| compound | space group | method | result |
|---|---|---|---|
| tetragonal RhTiSrP<sub>2</sub> | I-4m2 | DFT-r2SCAN | mean Bader charge (Sr) 1.46 e; mean Bader charge (Ti) 1.49 e; mean Bader charge (Rh) -0.53 e; mean Bader charge (P) -1.21 e |
| orthorhombic ZnYTlS<sub>3</sub> | Cmcm | DFT-r2SCAN | energy above hull 47 meV/atom; cohesive energy 4.19 eV/atom; density 5.08 g/cm³; formation energy with spin-orbit coupling -1.406 eV/atom |
| Tl3TbEr2Te6 | C2/m | r2SCAN+rVV10 | electron density of states mass 3.0 m_e; effective density of conduction states at 300 K 1.3e+20 per cm³; distance to the next conduction band 0.08 eV; hole mass 0.22 m_e; hole density of states mass 0.22 m_e; effective density of valence states at 300 K 2.5e+18 per cm³ |
| monoclinic AlMnF<sub>5</sub> | C2/c | r2SCAN+U | electron mass (at 2° from the normal to the bc plane) 0.64 m_e; electron mass (across that direction) 0.57 m_e |